compound, symmetry, case, functional, remark, result
manganese gallate, "C2/m, No. 12", "(010) slab, 4.5 Å film", HISS, not the ground state, net spin moment 0.71 μB per atom
Mg₂CdN₂, "I4/mmm, No. 139", "(110) slab, 8.8 Å film", DFT-LDA, -, computed smallest valence-to-conduction band gap at the same k-point 0.532 eV
Co2Pt, Pnma, -, HSE06 hybrid DFT, -, computed band gap 0.00 eV
Ca₂Pt₄Al₃Si, "P4̄m2, No. 115", "point defect Sn_{Al} (5-fold site), 1 in 12", r2SCAN meta-GGA, -, D(E) averaged from about 0.4 eV below to about 0.4 eV above EF 0.451 states/eV per atom
HfSi₂C₃, "P3m1, No. 156", "point defect B_{Si} (site 3 of 4), 1 in 16", r2SCAN meta-GGA, -, substitutional energy 3.39 eV
Y₂CuNi₃Ge₄, "P4̄m2, No. 115", "neutral point defect Vac_{Ge} (site 2 of 3), 30-atom cell", HSE06 hybrid DFT, -, D(E) averaged from about 0.4 eV below to about 0.4 eV above EF 0.370 states/eV per atom
HfNi₂Si₂, "I4/mmm, No. 139", "point defect Ga_{Ni}, 1 in 10", HSE06 hybrid DFT, -, substitutional energy 1.39 eV
double perovskite Sr₂CoNbO₆, "Fm3̄m, No. 225", "point defect Sn_{Co}, 1 in 4", GAM, "doubtful: the cells may be in different spin or electronic states, so their differences needn't come from the stated change", substitutional energy -5.20 eV